First-principles data

r²SCAN+rVV10 gives Hf2Ir2GeSe (P-4m2) a volume of 19 Å^3/atom. r²SCAN+rVV10 predicts that SrCsAs (P4/nmm, #129) has a volume of 40 Å^3/atom.